| Crystal | Case | Theory | Remark | a_iso(⁶⁷Zn) [MHz] | ⁶⁷Zn dipolar hyperfine coupling T (A∥ = a_iso + 2T) [MHz] |
|---|---|---|---|---|---|
| zinc oxide (ZnO) | silver–sulfur defect pair (Ag(Zn)–S(O)), charge 0, spin 1/2, about C3v symmetry, nucleus: Zn with 4 O at 1.95 to 2.01 Å, 2.95 Å from the atom with the most spin, mean of 3 alike | DD-PBE0 on HSE06 geometries | the isotropic part lacks core polarization | -3.33 | 0.25 |